{"formula": "NaSbOCl₄", "sg": "C2/m, #12", "xc": "rVV10", "average of the 2 shortest interatomic distances from the Sb site [Å]": 1.955}